First-principles data

Formula & Case & Theory & Remark & Etch product desorption energy [eV] \\
\hline
α-AlF3 (01-12) surface with one additional AlF3 unit on it & reaction Al(SCH3)* + 2 F* → AlF2(SCH3)(g) at the added Al atom (originally bonded to 5 F), in-plane supercell area: 1.92 nm2 & ωB97M-V//r2SCAN+rVV10 & not checked against measurements & 3.45 \\
(0001) LaF3 & reaction La(acac)3* → La vacancy + La(acac)3(g) at a top La atom (originally bonded to 9 F), in-plane supercell area: 1.33 nm2 & RPBE//r2SCAN+rVV10 & not checked against measurements; a state may be metastable & -0.85 \\
fluorinated anatase TiO2(101) surface bearing 10.3 F per nm² & reaction Ti(acac)3* + F* → Ti vacancy + TiF(acac)3(g) at a top Ti atom (originally bonded to 4 O and 2 F), in-plane supercell area: 1.16 nm2 & rev-vdW-DF2//r2SCAN+rVV10 & not checked against measurements; a state may be metastable; crowded by its periodic images & 2.81 \\
HfF4(100) carrying one additional HfF4 formula unit & reaction HfCl2* + 2 F* → HfF2Cl2(g) at the added Hf atom (originally bonded to 6 F), in-plane supercell area: 1.52 nm2 & rev-vdW-DF2//r2SCAN+rVV10 & not checked against measurements & 1.15 \\